First-principles data

revTPSS predicts that Al3As2Sb [Imm2] has a mean electron effective mass of 0.31 m_e.
r2SCAN+SOC gives Si2GeC [C2/m] a calculated band gap of 0.0 eV.